Simulation summary

Formula & Space group & Theory & Length of lattice vector a [angstrom] & b-axis lattice constant [angstrom] & Lattice parameter c [angstrom] \\
\hline
triclinic Ga$_3$AlAs$_2$Sb$_2$ & P1 & r2SCAN meta-GGA & 4.186 & 7.250 & 7.257 \\